Calculated properties

We ran LDA on r2SCAN+rVV10 geometries on a free-standing (112) slab of tetragonal (P42/nmc) Hf0.5Zr0.5O2 with 8 cation layers (cations ordered in alternating Hf and Zr planes, 1 HCl added to each face of the 37 Å² surface cell, Miller indices for a 3.6 × 3.6 × 5.2 Å cell) (remark: not checked against measurements) and found that its energy of the crystal that it was cut from relative to the bulk monoclinic (P21/c) phase is 84.7 meV per cation.